Compound & Case & Functional & Remark & Electron trapping cross-section at room temperature, direct multiphonon mechanism, trap charge -4 before capture [cm²] \\
\hline
monoclinic ZrO$_{2}$ & Ir substituting for Zr (IrZr), M$_{tot}$ = 1 μ_B at q = -4, M$_{tot}$ = 0 μ_B at q = -5 & r2SCAN + one-dimensional multiphonon theory with HSE06 coupling & it has rearranged away from the named sites; one charge is never the lowest (negative U); other routes probably dominate; the repulsion is overstated; such values missed their lab check badly, and real capture can be far faster & 2e-23 \\